At the r²SCAN+rVV10 level, the reaction Si-O + NH3 → Si-NH2 + H-O of one molecule with one Si-O bond in amorphous HfSiO4 (at one 1.59 Å bond picked as typical, with the attacked Si bonded to 4 O, and the leaving O to 1 Si and 1 Hf at an angle of 157° to the bond, with the molecule beside it, before it reacts) (remark: a learned potential made the glass; other bonds change too) shows a distance from the attacked Si to the leaving O of 1.59 Å, a distance from the attacked Si to the molecule's N of 3.84 Å, a distance from the molecule's N to the transferred H of 1.02 Å and a distance from the leaving O to the transferred H of 3.09 Å. According to RPBE on r²SCAN geometries, one impact of a neutral 50 eV Ar atom on low-cristobalite SiO$_{2}$(101) functionalized with 2.4 Me3SiO and 2.4 OH per square nanometre (incident along the normal, on a line that passes 1.79 Å from H 0.4 Å above the top and 1.19 Å from H 0.1 Å below the top, slab at 0 K, at the moment of the greatest force on the projectile) (remark: not checked against measurements; one trajectory, not a mean) has a potential energy (relative to the slab at rest and the projectile far away) of 25.42 eV. According to r2SCAN meta-GGA, the polar Pca2₁ phase of ZrO$_{2}$ with 6.25 cat.% La and H on 3.12% of anion sites (σ = 0, Zr$_{30}$La$_{2}$O$_{62}$H$_{2}$ SQS (one configuration), homogeneous P reversal through P4_2/nmc) (remark: not checked against measurements) has a switching barrier of 49.7 meV per formula unit, an energy of the reversed state relative to the start, with the dopants left in place of 34.9 meV per formula unit and a spontaneous polarization (half the charge switched along c) of 45.5 μC/cm². According to HSE06 hybrid DFT, Li$_\text{Al}$–C$_\text{N}$ in wurtzite AlN (charge -2, spin 1/2, about C3v symmetry, nucleus: Al with 1 C at 1.89 Å and 3 N at 1.89 to 1.94 Å, 1.89 Å from the atom with the most spin, mean of 3 alike) (remark: the isotropic part lacks core polarization) has a principal ²⁷Al hyperfine value (smallest in size) of -29.8 MHz, a principal ²⁷Al hyperfine value (middle in size) of -35.0 MHz and a principal ²⁷Al hyperfine value (largest in size) of -35.3 MHz. According to r2SCAN meta-GGA, Ag-doped, O-deficient tetragonal HfO$_{2}$ (P42/nmc) with Ag on 6.25% of cation sites and compensating vacancies on 4.69% of O sites (unstressed, disorder represented by a single Hf$_{30}$Ag$_{2}$O$_{61}$ quasirandom cell) (remark: not checked against measurements; the tetragonal cell is distorted, and is tetragonal only on average) has a shortest edge of the pseudocubic cell of 5.098 Å, a middle edge of the pseudocubic cell of 5.100 Å and a longest edge of the pseudocubic cell of 5.143 Å. According to optB88-vdW//rev-vdW-DF2, the reaction Mo(Cp)* → Mo* + (Cp)* on Mo/Si-terminated tetragonal MoSi2(110) (remark: this method puts whole depositions too far uphill) has a reaction energy (each species adsorbed separately) of 1.78 eV. At the r²SCAN+rVV10 level, monoclinic (P21/c) Hf0.5Zr0.5O2 with Ho on 12.5% of the cation sites and compensating vacancies on 3.12% of the O sites (stress-free, one quasi-random Hf14Zr14Ho4O62 cell) shows a mean Bader charge of Ho of 2.20 e, a mean Bader charge of Hf of 2.71 e, a mean Bader charge of Zr of 2.68 e and a mean Bader charge of O of -1.36 e. According to r2SCAN meta-GGA, one F atom replacing one O atom in amorphous Ga-Zn oxide (Ga:Zn atomic ratio 2:1) (E$_{F}$ at the conduction band edge, referenced to half the total energies of F$_{2}$ and O$_{2}$) (remark: a learned potential made the glass; not checked against measurements) has a standard deviation over sites of the formation energy (charge +1) of 0.42 eV and a standard deviation over sites of the formation energy (charge -1) of 0.48 eV.